First-principles data

At the DFT (PBEsol) level, GaAlS<sub>3</sub> (Cc, #9) (remark: doubtful) shows a hole conductivity effective mass (directional harmonic mean) of 0.895 m0.
At the optB88-vdW level, Sb<sub>2</sub>SSeI<sub>2</sub> (P2<sub>1</sub>/m, #11) shows a calculated widest band gap in the vicinity of the Fermi level of 1.357 eV and a calculated gap between the highest occupied and lowest unoccupied levels of 1.357 eV.
According to DFT (PBE), Al<sub>3</sub>InGa<sub>2</sub>N<sub>6</sub> (P1, #1) has a direction-averaged optical dielectric constant of 5.492 and a long-wavelength index of refraction (isotropic average) of 2.344.
At the DFT (PBEsol) level, an I substitutional on S (I<sub>S</sub>) (6-fold site) in a sheet of Sb<sub>2</sub>S<sub>3</sub> (in-plane strain ε<sub>xx</sub> = ε<sub>yy</sub> = -0.5%, 3.7% I) (remark: doubtful) shows a net spin magnetization integrated over the cell of 0.442 μB and a maximum spin magnetic moment on a single atom of 0.011 μB.
At the MACE-MPA-0 (machine-learned potential) level, a Bi substitutional on Te (Bi<sub>Te</sub>) in a sheet of MoTe<sub>2</sub> (sublattice concentration 1/24) shows a substitutional energy of 1.21 eV.
At the PET-OMat-S (machine-learned potential) level, V<sub>2</sub>CO(11-20) surface (R-3m, #166) (8.8 Å slab) shows a specific surface energy of 1.96 J/m².
At the DFT (r2SCAN) level, a neutral Hf vacancy (V<sub>Hf</sub>) in HfZrN (Pmn2<sub>1</sub>, #31) (vs. pure elements, 24 atoms/cell) shows a formation energy of 4.00 eV.
At the DFT (PBEsol) level, YNbO<sub>4</sub> (P2<sub>1</sub>/c, #14) shows a length of lattice vector a of 5.810 angstrom, a lattice parameter b of 4.955 angstrom, a lattice parameter c of 5.764 angstrom, a mass per unit volume of 5.253 g/cc, a nearest-neighbor distance averaged over all atoms of 2.004 angstrom and an interaxial angle β in the conventional cell of 110.5 degrees. Measurements on YNbO4 (β-fergusonite, C2/c) find a density of 5.57 g/cm³ (calculated from cell).
According to HSE06@PBE, fluorite CdF<sub>2</sub>(1 1 1) surface (12.5 Å slab) has an E<sub>vac</sub> − E<sub>VBM</sub> of 9.90 eV. When CdF2 (Fm-3m) is measured, the ionisation energy is 11.7 eV (photoemission threshold, UPS).
At the HSE06@PBE level, YGaO<sub>3</sub> (R32, #155) shows a calculated energy band gap of 4.88 eV.
At the DFT (PBE) level, Sc<sub>2</sub>AsPO<sub>8</sub> (I-4m2, #119) shows a length of lattice vector a of 6.751 angstrom and a lattice parameter c of 5.989 angstrom.
At the DFT (r2SCAN) level, SnSi<sub>2</sub>(1 0 0) surface (I-4m2, #119) (6.1 Å film with H-terminated surfaces) shows an electron affinity χ of 3.54 eV.
According to DFT (PBE), Sn<sub>3</sub>PbSeS<sub>3</sub> (P4/mmm, #123) (remark: doubtful) has a G<sub>VRH</sub> of 29.42 GPa, a Hill Young's modulus E<sub>H</sub> of 74.49 GPa, a Poisson's ratio (Hill) of 0.266, a polycrystalline P-wave velocity of 3.970 km/s, a transverse acoustic velocity v<sub>T</sub> in polycrystalline form of 2.241 km/s and a Debye temperature derived from elastic moduli of 250.0 K.
According to DFT (PBEsol), InBi(1 0 0) surface (P4/nmm, #129) (9.8 Å slab) has a specific surface energy of 0.49 J/m².
At the PET-MAD-S 1.6 (machine-learned potential) level, ordered TaAs<sub>0.5</sub>P<sub>0.5</sub>(0 1 0) surface (Imm2, #44) (6.8 Å slab) shows a specific surface energy of 2.62 J/m².
At the DFT (PBEsol) level, B1 ZnO(1 1 0) surface (10.7 Å slab) shows a vacuum work function of 5.20 eV. As measured, ZnO (P63mc) has a work function of 4.6 eV (catalyst support, n-type).
At the DFT (PBE) level, a (001) film of In (about 12 Å thick, with Ti for the outermost In) shows a spin polarization near the Fermi level of 30.61 %.
At the r²SCAN+D4 level, Mg(3 1 1) surface (Fm-3m, #225) (8.1 Å slab) shows a density of states within about 0.2 eV of the Fermi energy of 0.460 states/eV per atom.
At the AM05 level, a neutral Li vacancy (V<sub>Li</sub>) (10-fold site) in Li<sub>6</sub>O<sub>2</sub>ClBr (P4/mmm, #123) (supercell size: 30 atoms) shows a net spin magnetization integrated over the cell of 0.940 μB and a maximum spin magnetic moment on a single atom of 0.317 μB.
At the DFT (LDA) level, MoAl<sub>5</sub>(10-10) surface (P6<sub>3</sub>22, #182) (12.7 Å slab) shows a vacuum work function of 4.25 eV.
According to PBE+D3(BJ), ZrTe<sub>2</sub> (P-3m1, #164) has a length of lattice vector a of 3.876 angstrom, a lattice parameter c of 6.541 angstrom, a mass per unit volume of 6.762 g/cc, a nearest-neighbor distance averaged over all atoms of 2.887 angstrom and a mean interlayer distance of 6.540 angstrom. In experiments on it, a = 3.95, c = 6.63 Å (octahedral coordination) and the density is 6.38 g/cm³.
At the DFT (PBE) level, an As substitutional on P (As<sub>P</sub>) (next to 4 In) in In<sub>3</sub>Al<sub>3</sub>P<sub>2</sub>Sb<sub>4</sub> (P3m1, #156) (sublattice concentration 1/6) shows a length of lattice vector a of 4.387 angstrom, a lattice parameter c of 21.62 angstrom, an average distance from the dopant site to its 4 nearest neighbors of 2.702 angstrom and a change in average atomic volume of 0.613 %.
According to PBE+D3(BJ), a nanosheet of PdTiMoS6 (Cm) (1L nanosheet) has a cleaving energy of 0.57 J/m².
According to DFT (LDA), a (101) film of NiCu (about 8 Å thick ({111} on the underlying cubic axes)) has a vacuum work function of 5.39 eV.